First-principles data

compound & case & functional & remark & result \\
\hline
the 180° domain wall on (10-10) in wurtzite CuBr & the zigzag inversion boundary IDB* & LDA on r2SCAN+rVV10 geometries & not checked against measurements; the functionals may have ended in unlike forms of the wall; a lower form on the path isn't counted & domain wall energy -24.1 mJ/m² \\
(11-20)-plane 180° domain wall of wz-Al0.667Lu0.333N & armchair 180° wall, one random site decoration, 240 sites & HSE06 on r2SCAN+rVV10 geometries & not checked against measurements & domain wall energy 224 mJ/m²; mean barrier for sideways motion of the flat domain wall by one step 169 mJ/m² \\
180° domain wall on (110) in polar orthorhombic (Pca21) Hf0.75Zr0.25O2 & with the tetragonal pattern reversed and the polar layers in register, cations ordered with one Zr in each 12-atom cell & HSE06 on r2SCAN+rVV10 geometries & not checked against measurements & domain wall energy 204.1 mJ/m²; coherent wall-motion barrier per step with O passing through the cation plane 57.6 mJ/m² \\
the 180° domain wall on (21-30) in wurtzite AgI & an IDB* with a kink every 2½ cells, whose step moves those kinks, at +3% biaxial strain across the polar axis & LDA on r2SCAN+rVV10 geometries & not checked against measurements; the functionals may have ended in unlike forms of the wall & domain wall energy 29.1 mJ/m² \\
180° domain wall on (010) in polar orthorhombic (Pca21) Hf0.833Y0.083Nb0.083O2 & tetragonal pattern uninterrupted at the wall, in-register polar layers, 216-site random-alloy model, one configuration only & PBEsol on r2SCAN+rVV10 geometries & not checked against measurements; a lower form on the path isn't counted & domain wall energy 339 mJ/m² \\